Simulation summary

## MgCdSe2 (P-4m2), (100) surface, ending in MgSe over CdSe, from the bulk band edges
HSE06 results
electron affinity χ: 3.9 eV

## BaNbF7 (P21/m), (10-1) surface, ending in F over 2 F, from the bulk band edges
HSE06 results
electron affinity χ: 3.9 eV

## half-Heusler TiPtSn, (111) surface, Sn-terminated, with Pt beneath, from the bulk band edges
HSE06 results
electron affinity χ: 3.2 eV

## layered perovskite Sr2TiO4, (101) surface, terminated by half a layer of O, with Sr beneath, from the bulk band edges
r2SCAN results
electron affinity χ: 2.1 eV

## Nb2Ir2InSb (I-42d), (001) surface, terminated by 2 Ir, with Nb2InSb beneath, from the bulk band edges
r2SCAN results
electron affinity χ: 4.2 eV

## Mg2HgCdSe4 (I-42m), (110) surface, ending in HgCdSe2 over Mg2Se2, from the bulk band edges
r²SCAN+rVV10 results
electron affinity χ: 4.9 eV

## LiScSiO4 (Pnma), (010) surface, terminated by half a layer of Li, with O beneath, from the bulk band edges
r2SCAN results
electron affinity χ: 1.9 eV

## YSbF8 (P21/m), (100) surface, F-terminated, with half a layer of F and Sb beneath, from the bulk band edges
HSE06 results
electron affinity χ: 5.1 eV

## LiTaO3 (Pnma), (011) surface, O-terminated, with half a layer of Li and TaO beneath, from the bulk band edges
HSE06 results
electron affinity χ: 4.5 eV

## Na3Ca2BiO6 (Fddd), (001) surface, Na-terminated, with CaO2 beneath, from the bulk band edges
HSE06 results
electron affinity χ: 2.0 eV

## La3WO7 (P21/m), (12-1) surface, O-terminated, with O and O beneath, from the bulk band edges
HSE06 results
electron affinity χ: 2.4 eV

## GaAl3Sb4 (P-43m), (110) surface, ending in Al2Sb2 over GaAlSb2, from the bulk band edges
HSE06 results
electron affinity χ: 4.0 eV

## Sc2O3 (R-3c), (10-11) surface, O-terminated, with Sc beneath, from the bulk band edges
r2SCAN results
electron affinity χ: 1.9 eV

## FeRuO4 (P21/c), (10-1) surface, terminated by 2 O, with FeRu beneath, from the bulk band edges
r2SCAN results
electron affinity χ: 6.6 eV

## LiSr2NH2 (Pnma), (001) surface, ending in H (out of LiH) over Li (out of LiH) and Sr, from the bulk band edges
HSE06 results
electron affinity χ: 2.1 eV

## ordered GeTe0.25Se0.75 (Pmn21), (010) surface, terminated by 2 Ge, with 2 Se beneath, from the bulk band edges
HSE06 results
electron affinity χ: 3.7 eV